DFT results

- pristine Mo(110), surface Mo atom (bonded to H and 10 Mo; level with the adsorbate-free surface's top heavy atom) beside reacted W(NtBu)2(NMe2)2 (split into C10H24N3W (on Mo) and C2H6N (on Mo)), adsorbate coverage of 0.65 per nm²: RPBE ΔSCF on r²SCAN+rVV10 geometries (remark: its lab check passed, but had no case like this; other products may be lower) binding energy of the Mo 3d5/2 photoemission line (zero at the Fermi level, calibrated using one measured line) 227.69 eV, Mo 3d5/2 core-level shift with respect to the substrate line -0.21 eV